| compound | symmetry | functional | result | observed |
|---|---|---|---|---|
| Y3ScC2S2 | P3m1, no. 156 | HSE06 hybrid DFT | calculated minimum direct band gap 1.03 eV; calculated fundamental gap including spin–orbit effects 0.61 eV | - |
| SrCdB2O5 | C2/c, no. 15 | HSE06 hybrid DFT | calculated minimum direct band gap 5.10 eV; calculated fundamental gap including spin–orbit effects 5.10 eV | - |
| Cs2CoPd2Se4 | Fmmm | HSE06 hybrid DFT | calculated minimum direct band gap 1.88 eV | - |
| Rb2WClF6 | P1, no. 1 | r²SCAN+U | calculated minimum direct band gap 2.14 eV; calculated fundamental gap including spin–orbit effects 2.05 eV | - |
| Ba2PoF8 | Imm2, no. 44 | HSE06 hybrid DFT | calculated minimum direct band gap 6.61 eV; calculated fundamental gap including spin–orbit effects 5.19 eV; calculated lowest direct bandgap including spin-orbit interaction 5.24 eV | - |
| manganese chromium fluoride (MnCrF4) | P21/c, no. 14 | HSE06 hybrid DFT | calculated minimum direct band gap 3.66 eV | - |
| Rb2CeBr4Cl2 | C2/m, no. 12 | r²SCAN+rVV10 | calculated minimum direct band gap 1.45 eV | - |
| barium iridium fluoride (BaIrF6) | R-3m, no. 166 | r2SCAN meta-GGA | calculated minimum direct band gap 0.54 eV | - |
| Na2Cu2B12O21 | C2/c, no. 15 | r2SCAN meta-GGA | calculated minimum direct band gap 2.05 eV | - |
| francium gold selenide (FrAu3Se2) | P-3m1, no. 164 | HSE06 hybrid DFT | calculated minimum direct band gap 2.77 eV; calculated fundamental gap including spin–orbit effects 2.41 eV; calculated lowest direct bandgap including spin-orbit interaction 2.47 eV | - |
| barium strontium tantalum oxide (Ba3SrTa2O9) | P-3m1, no. 164 | HSE06 hybrid DFT | calculated minimum direct band gap 5.06 eV; calculated fundamental gap including spin–orbit effects 4.88 eV; calculated lowest direct bandgap including spin-orbit interaction 4.98 eV | - |
| Tl9CmTe6 | I4/m, no. 87 | r²SCAN+rVV10 | calculated minimum direct band gap 0.70 eV | - |
| calcium rhenium oxide (CaReO4) | Pbcn, no. 60 | HSE06 hybrid DFT | calculated minimum direct band gap 1.63 eV | - |
| K4V2O5Se2 | C2/m, no. 12 | r2SCAN meta-GGA | calculated minimum direct band gap 1.69 eV | - |
| strontium silver fluoride (SrAg2F6) | P21/m, no. 11 | HSE06 hybrid DFT | calculated minimum direct band gap 2.97 eV | - |
| Ca3Cu3(AsO4)4 | P21/c, no. 14 | r2SCAN meta-GGA | calculated minimum direct band gap 1.66 eV | - |
| LiHgPS4 | I-4 | HSE06 hybrid DFT | calculated minimum direct band gap 3.56 eV; calculated fundamental gap including spin–orbit effects 3.35 eV; calculated lowest direct bandgap including spin-orbit interaction 3.56 eV | - |
| K2Na3H5 | C2/m | HSE06 hybrid DFT | calculated minimum direct band gap 4.46 eV; calculated fundamental gap including spin–orbit effects 4.27 eV | - |
| barium strontium gold oxide (BaSrAuO3) | C2/m, no. 12 | HSE06 hybrid DFT | calculated minimum direct band gap 0.75 eV | - |
| calcium manganese oxide (Ca5MnO6) | C2/m, no. 12 | HSE06 hybrid DFT | calculated minimum direct band gap 4.48 eV | - |
| (NH4)2Mn3(P2O7)2·2H2O | P21/c | HSE06 hybrid DFT | calculated minimum direct band gap 5.13 eV | - |
| lithium uranium oxide (Li2UO4) | Pnma, no. 62 | HSE06 hybrid DFT | calculated minimum direct band gap 4.04 eV; calculated fundamental gap including spin–orbit effects 3.54 eV; calculated lowest direct bandgap including spin-orbit interaction 3.54 eV | - |
| KEu(SO4)2 | P-1, no. 2 | r2SCAN meta-GGA | calculated minimum direct band gap 0.46 eV | - |
| Te | R-3, no. 148 | GW (G₀W₀@r²SCAN) | calculated minimum direct band gap 0.94 eV; quasiparticle weight at the valence band maximum 0.75; quasi-particle pole strength at the conduction band bottom 0.75; calculated fundamental gap including spin–orbit effects 0.76 eV; calculated lowest direct bandgap including spin-orbit interaction 0.86 eV | Te (P3121): band gap 0.34 eV (crystalline Te); Te (hexagonal, P3121): band gap 0.34 eV |